r²SCAN gives Co2NiCu3Sn2 (space group Pm) a total magnetic moment per atom of 0.36 μ_B/atom.
r²SCAN+D3(BJ) gives S₃Se₅V₃Zr (space group Cm) (in the Hf₃ZrS₃Se₅ lattice) a total magnetic moment per atom of 0.26 μ_B/atom.
r²SCAN gives the nickel vanadium oxide NiV₂O₆ (space group Cmmm) a total magnetic moment per atom of 0.22 μ_B/atom.
LDA predicts that MnPtSSe₃ (space group Pm) (magnetic configuration: parallel) has a total magnetic moment per atom of 0.43 μ_B/atom.
HSE06 gives the Ir-Co-Ni compound IrCo₃Ni (space group Imm2) (-2% (010) biaxial strain) a total magnetic moment per atom of 0.00 μ_B/atom.
rVV10 gives the nickel germanide Ni₇Ge (space group Fm3̄m) a total magnetic moment per atom of 0.31 μ_B/atom.
r²SCAN predicts that Fe6In2N (space group P4/mmm) has a total magnetic moment per atom of 1.67 μ_B/atom.
HSE06 gives the rubidium copper chromium telluride RbCuCrTe₂ (space group I4̄m2) a total magnetic moment per atom of 0.80 μ_B/atom.
HSE12 predicts that the titanium hafnium vanadium oxide TiHf₂VO₈ (space group C222) (+1% (100) biaxial strain) has a total magnetic moment per atom of 0.08 μ_B/atom.
HLE17 predicts that the Mg-Co-Ir-Sn compound MgCoIrSn (space group F4̄3m) (-1.5% (110) biaxial strain) has a total magnetic moment per atom of 0.25 μ_B/atom.
PBE predicts that the scandium iron cobalt silicide Sc₂Fe₃CoSi₄ (space group Pma2) has a total magnetic moment per atom of 0.10 μ_B/atom.
LDA predicts that the Mo-Fe compound MoFe₅ (space group P6̄2m) has a total magnetic moment per atom of 0.00 μ_B/atom.